First-principles data

| Compound | System | Functional | Remark | Result |
|---|---|---|---|---|
| dimerized Si(100)-(2×1) slab bearing one OH per dimer along one side of the row and one H per dimer along the other | reaction Ru(dmbd)(CO)3 → Ru(dmbd)(CO)2* + CO (Ru(dmbd)(CO)3 = tricarbonyl(2,3-dimethylbutadiene)ruthenium), cell footprint 1.18 nm² | HSE06-D3(BJ)//r2SCAN+rVV10 | not checked against measurements | ΔE_rxn (separated reactants → adsorbed products) 0.69 eV; reaction energy to the fully separated products, referenced to the separated reactants 0.80 eV; product desorption energy 0.12 eV |
| hexagonal-phase La₂O₃(0001) hydroxylated to 10.0 OH groups/nm² | reaction Ru(dmbd)(CO)3 → RuC9H10O3* (in which the surface's O-H bond parts; Ru(dmbd)(CO)3 = tricarbonyl(2,3-dimethylbutadiene)ruthenium), cell footprint 1.20 nm² | ωB97M-V//r2SCAN+rVV10 | r2SCAN+rVV10 missed its lab check on barriers; the slab has a lower form; the surface has many forms, and lower ones may exist | energy barrier with respect to the adsorbed state 0.76 eV; ETS − E(separated reactants) -0.10 eV |
| bare amorphous HfO2 | Mo(CO)6 adsorbed, 1.19 nm² cell, gas at 10 Pa | transition-state theory on optB88-vdW//r2SCAN+rVV10 | not checked against measurements; one patch of a glass that a learned potential made | lg θeq for molecular adsorption at 250 °C, with no reactions considered -4.1 |
| hydroxylated wurtzite ZnO(0001), with 5.6 bridging OH per nm² | reaction O-H* + Hf(NMe2)4 → O-Hf(NMe2)3* + HNMe2 (Hf(NMe2)4 = tetrakis(dimethylamido)hafnium) at a full inhibitor layer of aniline (bound by aniline + OH* → C6H6N* + H2O; 4.9 per nm²), less one molecule per cell,, 1.44 nm² cell, gas at 10 Pa | transition-state theory on optB88-vdW//r2SCAN+rVV10 | not checked against measurements; from a constrained structure, not a true saddle; its electronic state is in doubt; the polar slab has an unscreened field; with estimated vibrations | base-10 logarithm of the unimolecular rate constant from the adsorbed state in s⁻¹ at 250 °C -29.1 |
| clean Cu(111) | bis(cyclopentadienyl)nickel adsorbed on a full inhibitor layer of aniline (bound by aniline → C6H6N* + ½ H2; 5.4 per nm²), surface cell area 1.48 nm², p = 10 Pa | transition-state theory on rev-vdW-DF2//r2SCAN+rVV10 | not checked against measurements; with estimated vibrations | lg θeq for molecular adsorption at 250 °C, with no reactions considered -10.0 |
| clean TiN(100) | reaction [C2H4S2]H* + Ru(EtCp)2 → [C2H4S2]Ru(EtCp)* + EtCpH (Ru(EtCp)2 = bis(ethylcyclopentadienyl)ruthenium) at a full inhibitor layer of 1,2-ethanedithiol (bound by ethanedithiol → C2H5S2* + ½ H2; 3.4 per nm²), surface cell area 1.78 nm², p = 10 Pa | transition-state theory on optB88-vdW//r2SCAN+rVV10 | not checked against measurements; an unconfirmed saddle; other bonds change too; the reference layer relaxed to a lower form; with estimated vibrations | log₁₀ of the net reaction rate per surface site (s⁻¹) at 150 °C, side reactions ignored -16.8; log₁₀ of the net reaction rate per surface site (s⁻¹) at 250 °C, side reactions ignored -13.8; log₁₀ of the net reaction rate per surface site (s⁻¹) at 350 °C, side reactions ignored -11.7 |
| wurtzite CoO(0001) with 5.7 bridging OH per nm² (a model of cobalt's native oxide) | reaction O-H* + MoO2Cl2 → O-MoO2Cl* + HCl at a full inhibitor layer of aniline (bound by aniline + OH* → C6H6N* + H2O; 3.6 per nm²), less one molecule per cell,, 1.40 nm² cell, gas at 10 Pa | transition-state theory on HSE06-D3(BJ)//r2SCAN+rVV10 | not checked against measurements; the reference layer relaxed to a lower form; with estimated vibrations | log₁₀ of the net reaction rate per surface site (s⁻¹) at 250 °C, side reactions ignored 0.2; log₁₀ of the net reaction rate per surface site (s⁻¹) at 400 °C, side reactions ignored 2.9; log₁₀ of the net reaction rate per surface site (s⁻¹) at 550 °C, side reactions ignored 3.6 |
| OCH₃-covered SiO₂(101) in the α-cristobalite phase with an areal density of 4.9 OCH₃/nm² | reaction OMe* + MoOCl4 → Cl* + MoOCl3(OMe), cell footprint 1.63 nm² | r2SCAN+rVV10 | not checked against measurements | ΔE_rxn (separated reactants → adsorbed products) -0.36 eV; reaction energy to the fully separated products, referenced to the separated reactants 0.06 eV; product desorption energy 0.42 eV |